Formula, Space group, System, Method, Result
Si₂Se₃O, #5, -, PET-MAD-S 1.6 (machine-learned potential), elastic Debye temperature 287.6 K
MgY₂O₄, #227, -, DFT (PBEsol), mean electronic relative permittivity 3.766; long-wavelength refractive index (mean over directions) 1.941; birefringence (extraordinary less ordinary index) 0.000
AlBP₂, #156, -, DFT-LDA, computed smallest direct gap 1.261 eV
Sc₃InN₄, #65, biaxially strained by +4.5% in the (001) plane, r2SCAN meta-GGA, longest distance from N to its first shell of neighbours 2.451 Å; strain normal to the (001) plane -1.825 %